Calculations on Ru2CaP2 (I4/mmm) with r²SCAN yield a phonon-limited resistivity at 300 K of 19.7 μΩ cm.

With GGA-PBEsol, we obtain for AlTi4C2P (P-6m2) a phonon-limited resistivity at 300 K of 23.1 μΩ cm.

Calculations on Sc2Mg3Cd3 (P-4m2) with r²SCAN yield a phonon-limited resistivity at 300 K of 13.1 μΩ cm.

With GGA-PBEsol, we obtain for Ni2CaAs2 (I4/mmm) a phonon-limited resistivity at 300 K of 24.3 μΩ cm.

With r²SCAN, we obtain for Nb2La3N6 (I4/mmm) a phonon-limited resistivity at 300 K of 56.9 μΩ cm.

With r²SCAN, we obtain for Zn2NiLi (Fm-3m) a phonon-limited resistivity at 300 K of 5.3 μΩ cm.

With r²SCAN, we obtain for Li2IrPd (R-3m) a phonon-limited resistivity at 300 K of 8.4 μΩ cm.

With r²SCAN, we obtain for PtLi2P (F-43m) a phonon-limited resistivity at 300 K of 47.3 μΩ cm.

Calculations on AuZrHf (I4mm) with GGA-PBEsol yield a phonon-limited resistivity at 300 K of 28.7 μΩ cm.

Calculations on ScYS2 (R-3m) with r²SCAN yield a phonon-limited resistivity at 300 K of 31.1 μΩ cm.

Calculations on Cu3Al (P63/mmc) with GGA-PBEsol yield a phonon-limited resistivity at 300 K of 4.2 μΩ cm.

With GGA-PBEsol, we obtain for Li4H (Pm-3m) a phonon-limited resistivity at 300 K of 38.4 μΩ cm.

Calculations on ZnMg4Sr (Cmcm) with r²SCAN yield a phonon-limited resistivity at 300 K of 10.4 μΩ cm.

Calculations on Pd2PtTl3 (Cccm) with r²SCAN yield a phonon-limited resistivity at 300 K of 24.5 μΩ cm.

With GGA-PBEsol, we obtain for Al5Mo (R32) a phonon-limited resistivity at 300 K of 19.6 μΩ cm.

Calculations on Sc3As2S (I4/mmm) with r²SCAN yield a phonon-limited resistivity at 300 K of 18.9 μΩ cm.

Calculations on Al3CuY2 (P3m1) with GGA-PBEsol yield a phonon-limited resistivity at 300 K of 42.5 μΩ cm.

Calculations on Sc4N3S (R-3m) with GGA-PBEsol yield a phonon-limited resistivity at 300 K of 17.1 μΩ cm.

Calculations on Ta2Te (P4/nmm) with GGA-PBEsol yield a phonon-limited resistivity at 300 K of 142.7 μΩ cm.

Calculations on Zn2Ca2I (P6_3/mmc) with GGA-PBEsol yield a phonon-limited resistivity at 300 K of 30.5 μΩ cm.

With r²SCAN, we obtain for TiSiS (P4/nmm) a phonon-limited resistivity at 300 K of 29.7 μΩ cm.

With r²SCAN, we obtain for Sc2PbTe (P-6m2) a phonon-limited resistivity at 300 K of 38.2 μΩ cm.

With GGA-PBEsol, we obtain for Cu2HfSi2 (I4/mmm) a phonon-limited resistivity at 300 K of 24.5 μΩ cm.

With r²SCAN, we obtain for Pt2LaB (P6_222) a phonon-limited resistivity at 300 K of 49.1 μΩ cm.